Compound, Symmetry, Method, Remark, Formation energy referenced to the Fm-3m phases of RbI and RbF [meV per atom]
Rb2IF, P4/mmm, PBEsol, doubtful: the cell and its end members may not have kept one structure, 243.5